Computed values

Crystal & Space group & Case & Theory & Remark & Result \\
\hline
Ge₃Sb₂Se₃Te₃ & C2/m & - & MACE-MPA-0 (machine-learned potential) & without LO-TO splitting & highest Γ-point phonon frequency 148 1/cm \\
zinc-blende boron nitride & - & ε_biax = -2.4% in the (001) plane & DFT-PBE & - & elastic strain energy 19.86 meV/atom; average in-plane stress (tensile positive) -22.95 GPa \\